First-principles data

With r2SCAN, we obtain for Bi2Pd3Ba(40-1) (C2/m) a surface energy per unit area of 0.7 J/m2. Calculations on AlFe4Mn (P-1) with r2SCAN yield a total magnetic moment per atom of 2.3 μB/atom. With r2SCAN+rVV10, we obtain for LiCs2SbCl6(111) (Fm-3m) a VBM depth below vacuum of 5.7 eV. Calculations on Zn incorporated on the Bi sublattice (ZnBi) in orthorhombic Bi2SiO5 (Cmc21) with the study of a defect (r2SCAN, against HSE06's band edges) yield an E_f(defect) at EF = (EV + EC)/2 for the most favorable chemical potentials of 1.34 eV.